Calculated properties

With r2SCAN, we obtain for the Ge<sub>Al</sub> defect in hexagonal close-packed aluminum (Ge doping level: 2.08%) an electronic density of states near the Fermi level (within about 0.4 eV) of 0.403 states/eV per atom.
Calculations on a (100)-oriented Ti<sub>2</sub>Pt surface (space group I4/mmm) (9.4 Å slab) with rev-vdW-DF2 yield an electronic density of states near the Fermi level (within about 0.2 eV) of 0.922 states/eV per atom.